Simulation summary

We ran HSE06 + SOC on free holes in PdSe6Br2 (#2) and found that its maximum PF/τ at 300 K is 5.7 ×10¹⁰ W/(m K² s), its maximum PF/τ at 600 K is 15 ×10¹⁰ W/(m K² s) and its maximum PF/τ at 900 K is 22 ×10¹⁰ W/(m K² s). We ran r2SCAN + SOC on electrons in the conduction band of YSiTe3 (#162) (remark: The undoped crystal's own electrons and holes change the coefficient by 10 μV/K or more up to 10¹⁸ per cm³ at 900 K, and the second set's often at heavier doping and lower temperature too. Those values hang on the gap, and on giving electrons and holes the same relaxation time. r2SCAN usually makes a gap too narrow. HSE06 gives these bands a gap of 1.21 eV) and found that its maximum PF/τ at 300 K is 9.6 ×10¹⁰ W/(m K² s), its maximum PF/τ at 600 K is 24 ×10¹⁰ W/(m K² s) and its maximum PF/τ at 900 K is 36 ×10¹⁰ W/(m K² s).